{"formula": "NaCuC2", "sg": "P4/mmm", "xc": "AFQMC", "E_coh per atom [eV per atom]": 4.701}
{"formula": "BaSrSTe", "sg": "R3m", "xc": "AFQMC", "E_coh per atom [eV per atom]": 4.442}
{"formula": "AlAsSiSe", "sg": "P3m1", "xc": "AFQMC", "E_coh per atom [eV per atom]": 3.975}
{"formula": "Mg3O2Se", "sg": "Immm", "xc": "AFQMC", "E_coh per atom [eV per atom]": 4.306}
{"formula": "Al2BNP2", "sg": "Cm", "xc": "AFQMC", "E_coh per atom [eV per atom]": 4.858}
{"formula": "MgC2", "sg": "P4_2/mnm", "xc": "AFQMC", "E_coh per atom [eV per atom]": 5.307}
{"formula": "ZnSiN2", "sg": "I-42d", "xc": "AFQMC", "E_coh per atom [eV per atom]": 4.927}
{"formula": "BaS3", "sg": "Aea2", "xc": "AFQMC", "E_coh per atom [eV per atom]": 3.990}